1. tetragonal lanthanum cobalt gold carbide La2CoAuC (P4/mmm, tetragonal): r²SCAN E_f -0.5 eV per atom